Simulation summary

- 2H-WS2 (space group P63/mmc), C on S's site, net spin 0 μB at charge 0 and 1 μB at charge -1: r²SCAN (remark: from an extrapolated curve; such barriers missed their lab check, and real ones can be far lower) ΔE_b for electron capture, q = 0 (classical, from potential energy curves along the configuration coordinate) 1.03 eV
- indium gallium oxide (amorphous, 1 In per 2 Ga), 24 In atoms, defect-free, quenched sample 3: r²SCAN (remark: not checked against measurements; a learned potential made the glass) initial-state In 1s core-level shift (CLS) from the mean binding energy of all In sites, averaged over the 9 with 5 O nearest neighbours 0.05 eV, initial-state In 1s core-level shift (CLS) from the mean binding energy of all In sites, averaged over the 14 with 6 O nearest neighbours -0.03 eV
- β-Si3N4(0001) carrying 6.0 NH2 and 6.0 NH per nm² and 5.3 nm⁻² of added HCl, one impact of a neutral 25 eV Ar atom, incident along the normal, aimed at a point 0.1 Å from the highest Si atom, on a line that passes 1.22 Å from H 4.1 Å above the top and 0.33 Å from H 3.1 Å above the top, slab at 0 K, depths below the host's highest atom, negative above it: r2SCAN molecular dynamics (remark: the total energy wasn't well conserved; one trajectory, not a mean) potential energy change ΔV at 1.2 fs along the trajectory -0.01 eV, potential energy change ΔV at 7.1 fs along the trajectory 0.03 eV, potential energy change ΔV at 13 fs along the trajectory 0.63 eV, potential energy change ΔV at 19 fs along the trajectory 3.34 eV, potential energy change ΔV at 24 fs along the trajectory 5.97 eV, potential energy change ΔV at 26.5 fs along the trajectory 5.72 eV
- α-Al2O3 (space group R-3c), Cl on O's site next to Ga on Al's site, charge 0, spin 1/2, about C1 symmetry, nucleus: O with 3 Al at 1.81 to 1.91 Å, 2.47 Å from the atom with the most spin: r2SCAN on HSE06 geometries (remark: this charge is never the stable one) ∫(ρ↑ − ρ↓) dV over the atom's Voronoi cell 0.022 electrons
- O vacancy with added 2 H near the interface of SiO2 on Si(001) (model 3), 0.3 Å into the Si from interface 1: HSE06 (remark: one site in one model; not checked against measurements) binding energy (positive if bound) relative to 2 separate atoms of interstitial H 8.3 Å into the Si (Fermi level at the VBM of Si) 2.18 eV, binding energy (positive if bound) relative to 2 separate atoms of interstitial H 8.3 Å into the Si (Fermi level at mid-gap of Si) 3.31 eV, binding energy (positive if bound) relative to 2 separate atoms of interstitial H 8.3 Å into the Si (Fermi level at the CBM of Si) 2.96 eV
- Au_2 supported on the 0.5 ML (2×1) phase of O chemisorbed in the threefold hollows of Mo(110), unreacted with the surface: PBEsol (remark: the same calculation in r2SCAN+rVV10 missed its lab check) energy of the heaped or upright form relative to the flat-lying form 1.41 eV
- an O vacancy near the interface of orthorhombic HfO2(100) on amorphous Al2O3, 1.0 Å into the amorphous Al2O3 from interface 2, at a site bonded to 2 Al + 1 Hf: TASK (remark: one site in one model; a lower structure may be missing; the same calculation in HSE06 missed its lab check) trap level E_t(+2/+1) referenced to E_V of orthorhombic HfO2 3.02 eV
- amorphous In-Ga oxide (In:Ga = 3:1), O atom (neighbours Ga at 1.90 Å (which has 5 O), In at 2.06 Å (5 O), In at 2.12 Å (6 O); 2.75 Å from the defect) at interstitial H (charge -1; as H on metal; nearest metals In at 1.8 Å, In at 2.0 Å, Ga at 2.9 Å, In at 3.1 Å and In at 3.3 Å): HSE06 ΔSCF on r2SCAN geometries (remark: not checked against measurements; a learned potential made the glass; usually not the lowest form at this charge; without the cell's charged background, about 0.2 eV higher per unit of positive charge) ΔE_B(O 1s) with respect to the pristine-film O average 0.04 eV
- an extra Mo atom in amorphous Ta3N5, charge +6, Fermi level at mid-gap, mean over cells' lowest sites: PBEsol on r2SCAN geometries (remark: not checked against measurements; a learned potential made the glass) formation energy in the Mo-rich limit (bulk Mo reference) -2.90 eV, incorporation energy relative to an isolated Mo atom -10.02 eV
- bimolecular gas-phase exchange ScH2Cl + BH3 → ScH3 + BH2Cl: ωB97M-V//ωB97X-D3(BJ) (remark: not checked against measurements) ΔH_rxn at 298 K 129.0 kJ/mol, ΔG_r at 1 bar and 100 °C 129.3 kJ/mol, ΔG_r at 1 bar and 200 °C 129.5 kJ/mol, ΔG_r at 1 bar and 300 °C 129.6 kJ/mol, ΔG_r at 1 bar and 400 °C 129.7 kJ/mol
- Th diffusion in bulk Ir: RPBE (remark: the same calculation in r2SCAN missed its lab check) energy penalty for substitutional occupancy by Th relative to its most stable state there 0.00 eV, relative energy of the substitutional Th–vacancy pair on Ir sites, referenced to the most stable Th state there 0.51 eV
- indium gallium oxide (amorphous, 1 In per 1 Ga), Ga atom (neighbours O at 1.84, 1.85, 1.90 and 2.11 Å; H at 1.76 Å; nearest metal Ga at 2.88 Å; 1.76 Å from the defect) at interstitial H (charge -1; as H on metal; nearest metals Ga at 1.8 Å, In at 1.9 Å, In at 3.0 Å, In at 3.6 Å and In at 3.7 Å): r²SCAN (remark: such values missed their lab check; a learned potential made the glass; usually not the lowest form at this charge; includes a lasting rearrangement of the glass) C_Q (e²qQ/h) of ⁷¹Ga -17.2 MHz, EFG asymmetry parameter η 0.72
- Ge(100)-(2×1), with one OH and one H on each dimer, and every OH on the same side of the row, Al atom (in AlCl2; bonded to 2 Cl, and to 2 O of the surface) of the adsorbed product of the step O-H* + AlCl3 → O-AlCl2* + HCl, coverage 0.78 per nm²: PBEsol ΔSCF on r2SCAN+rVV10 geometries (remark: its lab check passed, but had no case like this; its calibration, in a metal, may not carry over; the product may have lower forms) Al 2p3/2 core-level binding energy (CLBE, from the surface's pre-adsorption vacuum level, aligned to one measured peak) 78.82 eV
- Al/Ru-terminated RuAl(110) with adsorbed cyclo-CH2CHCHCHCHCH: RPBE//rev-vdW-DF2 (remark: the same calculation in rev-vdW-DF2 missed its lab check) ΔE_f [CH4(g)/H2(g) reference] 6.73 eV
- a-In–Ga–Zn–O with cation ratio In:Ga:Zn = 1:2:1, O atom (neighbours Ga at 1.82 Å (which has 4 O), Zn at 1.97 Å (4 O), In at 2.05 Å (5 O)), defect-free, quenched sample 6, 1 eV broadening, energy scale calibrated to ZnO's measured peak: LAK with a full core hole on r2SCAN geometries (remark: such values missed their lab check; a learned potential made the glass) O K-edge absorption onset at a cross section of 0.25 Mb 531.63 eV, centroid energy of the O K-edge absorption spectrum between 528 and 548 eV 538.51 eV, energy position of peak 1 of 2 in the O K-edge X-ray absorption near-edge structure 534.4 eV, O K-edge absorption peak energy (2nd of 2 peaks) 540.2 eV
- gaseous CoH, name: cobalt monohydride: binary-encounter-Bethe (BEB) theory on Hartree-Fock orbitals with an ωB97M-V threshold (remark: not checked against measurements; Hartree-Fock's electronic state differs from DFT's, so it's rougher) ionization rate constant K_iz for Maxwellian electrons at T_e = 2 eV 5.5e-16 m³/s, ionization rate constant K_iz for Maxwellian electrons at T_e = 3 eV 2.8e-15 m³/s, ionization rate constant K_iz for Maxwellian electrons at T_e = 5 eV 1.2e-14 m³/s, ionization rate constant K_iz for Maxwellian electrons at T_e = 10 eV 4.4e-14 m³/s